Simulation summary

Task: estimate the LDA result for a thin (001)-oriented layer of Rh-Co compound RhCo (thickness ≈ 8 Å, indexed as {10-11} in the underlying hexagonal cell, Ni substituted for the outermost Co).
Answer: electronic density of states near the Fermi level (within about 0.2 eV) 1.642 states/eV per atom, electron spin polarization in an energy window around E$_{F}$ -16.08 % and maximum site-projected spin moment 1.685 μ_B

Task: estimate the WC result for the (001) facet of Fe (elemental iron) in Fm-3m (film thickness 3.6 Å).
Answer: electronic density of states near the Fermi level (within about 0.2 eV) 0.883 states/eV per atom, electron spin polarization in an energy window around E$_{F}$ -39.16 % and maximum site-projected spin moment 2.580 μ_B

Task: estimate the PW91 result for the (001) facet of B20 manganese silicide (film thickness 4.4 Å).
Answer: electronic density of states near the Fermi level (within about 0.2 eV) 0.619 states/eV per atom, electron spin polarization in an energy window around E$_{F}$ -27.77 % and maximum site-projected spin moment 2.593 μ_B

Task: estimate the WC result for the (110) surface of PtInGa in F-43m (8.8 Å film) (remark: doubtful).
Answer: electronic density of states near the Fermi level (within about 0.2 eV) 0.423 states/eV per atom

Task: estimate the PBE result for the (110) facet of NiCoGeSi in P4mm (film thickness 8.9 Å).
Answer: electronic density of states near the Fermi level (within about 0.2 eV) 0.592 states/eV per atom

Task: estimate the PBE result for Co$_{3}$PdGe$_{4}$ (cobalt palladium germanide) in C2/m.
Answer: electronic density of states near the Fermi level (within about 0.2 eV) 0.674 states/eV per atom

Q: What does r2SCAN give for a thin (0001)-oriented layer of In (indium metal) (roughly 14 Å in thickness, outermost In sites occupied by Ag) (remark: doubtful)?
A: The electronic density of states near the Fermi level (within about 0.2 eV) is 0.328 states/eV per atom.

Q: What does PBEsol give for the (10-10) surface of LiC6 in P6/mmm (11.2 Å film)?
A: The electronic density of states near the Fermi level (within about 0.2 eV) is 0.281 states/eV per atom.

Q: What does LDA give for the (010) facet of ZrTiN (zirconium titanium nitride) in Cmmm (film thickness 15.4 Å)?
A: The electronic density of states near the Fermi level (within about 0.2 eV) is 0.830 states/eV per atom.

Q: What does PBEsol give for the (010) facet of PdNiSi$_{2}$ (palladium nickel silicide) in Pmn2$_{1}$ (film thickness 5.4 Å)?
A: The electronic density of states near the Fermi level (within about 0.2 eV) is 0.664 states/eV per atom.

Task: estimate the PW91 result for the (0001) facet of Ni-In compound Ni$_{2}$In$_{3}$ in P-3m1 (film thickness 10.5 Å).
Answer: electronic density of states near the Fermi level (within about 0.2 eV) 0.460 states/eV per atom

Q: What does PBE+D3(BJ) give for a two-dimensional structure of ReMoS$_{2}$Se$_{2}$ in Cm (1L)?
A: The electronic density of states near the Fermi level (within about 0.2 eV) is 0.484 states/eV per atom.

Task: estimate the r2SCAN result for antifluorite dirhodium phosphide.
Answer: electronic density of states near the Fermi level (within about 0.2 eV) 0.298 states/eV per atom and mean carrier speed at the Fermi energy 9.088 10⁵ m/s

Q: What does r2SCAN+rVV10 give for the (010) facet of IrPdSi$_{2}$ (iridium palladium silicide) in Pmn2$_{1}$ (film thickness 10.8 Å)?
A: The electronic density of states near the Fermi level (within about 0.2 eV) is 0.517 states/eV per atom.

Q: What does PBE give for the Pt-Au-Sn compound PtAuSn$_{8}$ in C222 (remark: doubtful)?
A: The electronic density of states near the Fermi level (within about 0.2 eV) is 0.441 states/eV per atom.

Task: estimate the r2SCAN result for the (001) surface of alpha-Bi2Pd in C2/m (11.2 Å film).
Answer: electronic density of states near the Fermi level (within about 0.2 eV) 0.477 states/eV per atom

Task: estimate the r2SCAN result for the (101) facet of Y$_{2}$BiO$_{2}$ (yttrium bismuth oxide) in I4/mmm (film thickness 11.1 Å) (remark: doubtful).
Answer: electronic density of states near the Fermi level (within about 0.2 eV) 0.102 states/eV per atom

Q: What does r2SCAN+rVV10 give for Mg3Au in P63/mmc?
A: The electronic density of states near the Fermi level (within about 0.2 eV) is 0.291 states/eV per atom.

Q: What does revPBE give for the (001) facet of C49 titanium disilicide in Cmcm (film thickness 7.1 Å)?
A: The electronic density of states near the Fermi level (within about 0.2 eV) is 0.458 states/eV per atom.

Task: estimate the r2SCAN+rVV10 result for a two-dimensional structure of 1T-vanadium(IV) telluride in P-3m1 (4L).
Answer: electronic density of states near the Fermi level (within about 0.2 eV) 0.672 states/eV per atom, electron spin polarization in an energy window around E$_{F}$ 75.30 % and maximum site-projected spin moment 1.594 μ_B

Q: What does LDA give for the (001) facet of FeB (iron monoboride) in Cmcm (film thickness 8.9 Å)?
A: The electronic density of states near the Fermi level (within about 0.2 eV) is 0.825 states/eV per atom, the electron spin polarization in an energy window around E$_{F}$ is -55.56 % and the maximum site-projected spin moment is 1.548 μ_B.

Q: What does PBE give for the (010) facet of Fe-Co compound FeCo in Cmmm (film thickness 16.2 Å)?
A: The electronic density of states near the Fermi level (within about 0.2 eV) is 0.912 states/eV per atom, the electron spin polarization in an energy window around E$_{F}$ is -66.16 % and the maximum site-projected spin moment is 2.832 μ_B.

Task: estimate the WC result for a thin (111)-oriented layer of NiSi$_{2}$ (nickel disilicide) (ca. 12 Å thick).
Answer: electronic density of states near the Fermi level (within about 0.2 eV) 0.302 states/eV per atom

Q: What does rev-vdW-DF2 give for a thin (010)-oriented layer of CoCuSi$_{2}$ (cobalt copper silicide) (~11 Å thick, indexed on the ordered crystal's axes, outermost Cu replaced by Ag)?
A: The electronic density of states near the Fermi level (within about 0.2 eV) is 0.457 states/eV per atom.

Q: What does WC give for the (110) facet of Au-In compound AuIn in P4/mmm (film thickness 13.0 Å) (remark: doubtful)?
A: The electronic density of states near the Fermi level (within about 0.2 eV) is 0.305 states/eV per atom.

Task: estimate the PBEsol result for the (110) facet of MoNiSi (molybdenum nickel silicide) in F-43m (film thickness 3.9 Å) (remark: doubtful).
Answer: electronic density of states near the Fermi level (within about 0.2 eV) 0.677 states/eV per atom

Task: estimate the r2SCAN result for the (010) facet of ordered Hf$_{0.5}$Ti$_{0.5}$Si in P2$_{1}$/m (film thickness 7.4 Å).
Answer: electronic density of states near the Fermi level (within about 0.2 eV) 0.523 states/eV per atom

Task: estimate the LDA result for the (110) facet of MnNiAlSi (manganese nickel aluminum silicide) in F-43m (film thickness 4.0 Å) (remark: doubtful).
Answer: electronic density of states near the Fermi level (within about 0.2 eV) 0.482 states/eV per atom and electron spin polarization in an energy window around E$_{F}$ -22.50 %

Q: What does PBEsol give for the (11-20) facet of ZrHfCN in R3m (film thickness 4.9 Å)?
A: The electronic density of states near the Fermi level (within about 0.2 eV) is 0.432 states/eV per atom.

Task: estimate the LDA result for RhAl3 in P4/mmm.
Answer: electronic density of states near the Fermi level (within about 0.2 eV) 0.389 states/eV per atom and mean carrier speed at the Fermi energy 7.228 10⁵ m/s

Q: What does PBE give for the (10-11) facet of Pt-Ni compound PtNi$_{2}$ in P-3m1 (film thickness 8.5 Å)?
A: The electronic density of states near the Fermi level (within about 0.2 eV) is 1.555 states/eV per atom, the electron spin polarization in an energy window around E$_{F}$ is -69.16 % and the maximum site-projected spin moment is 0.847 μ_B.

Q: What does PBE+D4 give for the (11-20) facet of rhombohedral elemental antimony (film thickness 13.1 Å) (remark: doubtful)?
A: The electronic density of states near the Fermi level (within about 0.2 eV) is 0.232 states/eV per atom.